First-principles data

Task: estimate the r2SCAN+rVV10 result for CuAl5TeS7 [P-3m1].
Answer: density 3.15 g/cm³, energy above competing phases 38 meV/atom and cohesive energy 4.41 eV/atom